(110)-oriented L10 VPt surface, 17.0 Å thick layer
functional: r2SCAN+SOC
surface energy: 2.84 J m⁻²

(11-20)-oriented ScPdSi surface [P-6m2], 8.4 Å thick layer
functional: DFT-r2SCAN
surface energy: 1.76 J m⁻²

tin monoarsenide (SnAs) [I4mm], (100) slab, 7.9 Å thick layer
functional: WC
remark: doubtful: it includes the strain energy of another functional's geometry
surface energy: 0.64 J m⁻²

Nb2MoGa2 [P4/mbm], (100) surface, 6.7 Å film
functional: DFT-r2SCAN
surface energy: 2.59 J m⁻²

(11-20)-oriented MgCd2Zn2Se5 surface [R3m], 4.1 Å thick layer
functional: r2SCAN+D3(BJ)-ATM
surface energy: 0.42 J m⁻²

HgSnS [P3m1], (11-20) surface, 3.9 Å film
functional: DFT-r2SCAN
remark: doubtful: the reference from which the result counts may be unsound
surface energy: 0.19 J m⁻²

Bi2O2S [Pnnm], (100) surface, 5.7 Å film
functional: SOGGA
remark: doubtful: it includes the strain energy of another functional's geometry
surface energy: 0.65 J m⁻²

(100)-oriented HfPd2Si2 surface [I4/mmm], 7.8 Å thick layer
functional: sX-LDA
remark: doubtful: it includes the strain energy of another functional's geometry
surface energy: 1.93 J m⁻²

(10-11)-oriented IrPt surface [R-3m], 7.1 Å thick layer
functional: DFT-r2SCAN
surface energy: 2.25 J m⁻²

(10-10)-oriented Ti5V7 surface [P-3m1], 8.6 Å thick layer
functional: MEAM (force field)
surface energy: 2.65 J m⁻²

(11-20)-oriented NbMoN2 surface [P6_3/mmc], 7.2 Å thick layer
functional: DFT-PBEsol
surface energy: 2.94 J m⁻²

(100)-oriented ordered GaAs0.5Sb0.5 surface [P2_1], 11.4 Å thick layer
functional: DFT-r2SCAN
surface energy: 0.19 J m⁻²

SrLaGa2 [P21/m], (010) surface, 6.5 Å film
functional: DFT-HSE06
remark: doubtful: it includes the strain energy of another functional's geometry
surface energy: 0.83 J m⁻²

Sc2PdGa3 [P63/mmc], (10-10) surface, 13.7 Å film
functional: PET-OMat-S (machine-learned potential)
surface energy: 1.04 J m⁻²

CsPbTlBr6 [P312], (11-20) surface, 3.8 Å film
functional: r2SCAN+rVV10
remark: doubtful: it includes the strain energy of another functional's geometry
surface energy: 0.16 J m⁻²

In4GaNAs4 [I-4], (100) surface, 4.5 Å film
functional: DFT (LDA)
remark: doubtful: it includes the strain energy of another functional's geometry
surface energy: 1.08 J m⁻²

(110)-oriented ordered PbSe0.5Te0.5 surface [Pmn2_1], 12.6 Å thick layer
functional: SevenNet-l3i5 (machine-learned potential)
surface energy: 0.24 J m⁻²

(010)-oriented Ag2SiTe3 surface [P2_1/c], 7.3 Å thick layer
functional: DFT-r2SCAN
surface energy: 0.22 J m⁻²

(100)-oriented Co3PdNi3 surface [I4mm], 5.0 Å thick layer
functional: WC
remark: doubtful: it includes the strain energy of another functional's geometry
surface energy: 2.62 J m⁻²

(110)-oriented Sc3Zr surface [P4/mmm], 6.8 Å thick layer
functional: DFT (LDA)
remark: doubtful: it includes the strain energy of another functional's geometry
surface energy: 1.48 J m⁻²

Cs3IrH6 [Fm-3m], (110) surface, 6.3 Å film
functional: DFT-HSE06
surface energy: 0.23 J m⁻²

(010)-oriented R-diniobium pentoxide surface, 9.6 Å thick layer
functional: DFT-r2SCAN
surface energy: 0.87 J m⁻²

(110)-oriented TaPd2Zn surface [P4/mmm], 8.0 Å thick layer
functional: PET-OMat-S (machine-learned potential)
surface energy: 1.80 J m⁻²

(010)-oriented Mg2RhNiSb2 surface [Ibam], 18.6 Å thick layer
functional: DFT-HSE06
remark: doubtful: it includes the strain energy of another functional's geometry
surface energy: 0.66 J m⁻²

BaSr [P-3m1], (10-10) surface, 3.7 Å film
functional: DFT-HSE06
remark: doubtful: it includes the strain energy of another functional's geometry
surface energy: 0.34 J m⁻²

(101)-oriented ordered YGa0.2Al0.8 surface [P4/mmm], 10.5 Å thick layer
functional: DFT-PBEsol
surface energy: 1.47 J m⁻²

Ni2CuAl4 [R-3m], (11-20) surface, 6.1 Å film
functional: rMS-RPBEl
remark: doubtful: it includes the strain energy of another functional's geometry
surface energy: 1.55 J m⁻²

lead monotelluride (PbTe) [P6_3/mmc], (11-20) slab, 6.7 Å thick layer
functional: DFT (LDA)
remark: doubtful: it includes the strain energy of another functional's geometry
surface energy: 0.57 J m⁻²

(100)-oriented TiPSe surface [Immm], 10.0 Å thick layer
functional: r2SCAN+SOC
remark: doubtful: it includes the strain energy of another functional's geometry
surface energy: 1.14 J m⁻²

(11-20)-oriented TaNb3C2N2 surface [P-6m2], 4.5 Å thick layer
functional: DFT-PBEsol
surface energy: 3.24 J m⁻²

distrontium divanadate (Sr2V2O7) [C2/m], (110) slab, 11.8 Å thick layer
functional: DFT-PBEsol
surface energy: 0.51 J m⁻²

(001)-oriented ZrMoGe surface [Pnma], 16.6 Å thick layer
functional: r2SCAN+SOC
remark: doubtful: it includes the strain energy of another functional's geometry
surface energy: 2.29 J m⁻²